rev-vdW-DF2 gives SiHI2 on Si-terminated NbSi2(10-12) with a preadsorbed N(CH3)2 density of 3.9 × 10¹⁴ cm⁻² (periodic surface cell of 1.53 square nanometres) (remark: the surface itself rearranges; a bond is so stretched that an adsorbate may be little more than its pieces; the layer rearranges into a higher form than its reference, and a lower one may exist; an adsorbed state may be short-lived) a Si–I bond length in the adsorbate of 2.59 angstrom.